Computed values

TlPO4 (Cmcm), Sn substituting for Tl, 1 in 6
functional: HSE06 hybrid DFT
remark: doubtful: it includes the strain energy of another functional's geometry
substitution energy: -1.6 eV

NiPd2CoFe3Mn (C2/m)
functional: MACE-MPA-0 (machine-learned potential)
shear modulus (Hill average): 67.59 GPa
Young's modulus (Hill average): 176.6 GPa
highest zone-centre vibration of the computed cell: 255.7 cm⁻¹
Poisson's ratio (Hill average): 0.306
longitudinal speed of sound in a polycrystal: 5.224 km/s
transverse speed of sound in a polycrystal: 2.759 km/s